Computed values

| Compound | System | Method | Remark | EFS − EIS [eV] |
|---|---|---|---|---|
| normal Al-O bond in the near-interface region of Al₂O₃ on In-terminated InAs(001) | 2.4 Å into the amorphous Al2O3 from interface 1, the upper cation-terminated (001) face of InAs against Al2O3, total charge 0, reaction: among the atoms of Al-O + H2, a step that breaks O-Al, O-Al, Al-O, Al-O, Al-O, Al-O and H-H and forms In-H, Al-O, Al-O, O-Al and O-H | DFT-HSE06 | one path at one site in one model; an end point may not be fully relaxed; not checked against measurements | 0.07 |
| normal Ge-O bond in the near-interface region of the GeO₂/Ge(001) stack | 1.4 Å into the amorphous GeO2 from interface 1, total charge 0, reaction: among the atoms of Ge-O + H2O, a step that breaks Ge-O and O-H and forms Ge-O and O-H | DFT-r2SCAN | one path at one site in one model; not checked against measurements | 0.26 |
| regular Al–O bond, near-interface, Al₂O₃ on In₀.₅Ga₀.₅As(001) with cation termination | 1.3 Å into the amorphous Al2O3 from interface 1, the upper cation-terminated (001) face of In0.5Ga0.5As against Al2O3, total charge 0, reaction: among the atoms of Al-O + HCl, a step that breaks In-Cl, O-Al, Al-O and O-H and forms As-In, O-H, Al-O and Al-Cl | r2SCAN+rVV10 | one path at one site in one model; an end point may not be fully relaxed; the path dips below its end; not checked against measurements | 1.62 |
| near-interface Ge dangling bond with two Si and one Ge back-bonds at SiO₂ on strain-relaxed Si₀.₇₅Ge₀.₂₅(001) | 1.4 Å into the Si0.75Ge0.25 from interface 1, total charge 0, reaction: Ge• + H2O → Ge-OH + H | DFT-r2SCAN | one path at one site in one model; the released atom ends up bonded, not free; the products have a lower arrangement; not checked against measurements | 0.79 |
| O vacancy near the interface of SiO₂ on both polar faces of 4H-SiC | 3.5 Å into the amorphous SiO2 from interface 1, the Si face, (0001), of 4H-SiC against SiO2, total charge 0, reaction: Si-Si + a free H atom → Si• + H-Si, or a bridge of H | LC-ωPBE | one path at one site in one model; the start is hardly a minimum; the reactants have a lower arrangement; the products have a lower arrangement; not checked against measurements | -2.13 |